DFT (r2SCAN) gives ordered Ba0.25Sr0.25Ca0.5 [Cmcm] a shear modulus of 8.0 GPa, a Young's modulus (Y) of 19.9 GPa, a Poisson ratio (ν) of 0.25, a mass density of 2.44 g/cm³, a bulk modulus (K) of 13.1 GPa and a universal elastic anisotropy (AU) of 0.47.
DFT (r2SCAN) predicts that Sc2O2(SeO3) [P21/c] has a shear modulus of 52.5 GPa, a Young's modulus (Y) of 133 GPa, a Poisson ratio (ν) of 0.26, a mass density of 3.84 g/cm³, a bulk modulus (K) of 91.2 GPa and a universal elastic anisotropy (AU) of 0.24.
r²SCAN+rVV10 predicts that Ca2SnGeSe4 [P2/m] has a shear modulus of 34.4 GPa, a Young's modulus (Y) of 85.7 GPa, a Poisson ratio (ν) of 0.25, a mass density of 4.77 g/cm³, a bulk modulus (K) of 56.1 GPa and a universal elastic anisotropy (AU) of 1.2.
DFT (r2SCAN) gives La8Ti [I4/mmm] a shear modulus of 14.6 GPa, a Young's modulus (Y) of 36.8 GPa, a Poisson ratio (ν) of 0.26, a mass density of 6.16 g/cm³, a bulk modulus (K) of 25.7 GPa and a universal elastic anisotropy (AU) of 0.85.
DFT (r2SCAN) gives Sc3GaN [Pm-3m] a shear modulus of 94.9 GPa, a Young's modulus (Y) of 225 GPa, a Poisson ratio (ν) of 0.18, a mass density of 4.35 g/cm³, a bulk modulus (K) of 119 GPa and a universal elastic anisotropy (AU) of 0.02.
r²SCAN+U predicts that Mg6NiCoO8 [P4/mmm] has a shear modulus of 125 GPa, a Young's modulus (Y) of 303 GPa, a Poisson ratio (ν) of 0.21, a mass density of 4.37 g/cm³, a bulk modulus (K) of 176 GPa and a universal elastic anisotropy (AU) of 0.06.
DFT (r2SCAN) gives SrI2·H2O [Pnma] a shear modulus of 8.8 GPa, a Young's modulus (Y) of 21.9 GPa, a Poisson ratio (ν) of 0.25, a mass density of 4.18 g/cm³, a bulk modulus (K) of 10.3 GPa and a universal elastic anisotropy (AU) of 2.6.
DFT (r2SCAN) predicts that ScNi4Ir [F-43m] has a shear modulus of 98.4 GPa, a Young's modulus (Y) of 254 GPa, a Poisson ratio (ν) of 0.29, a mass density of 10.5 g/cm³, a bulk modulus (K) of 204 GPa and a universal elastic anisotropy (AU) of 0.02.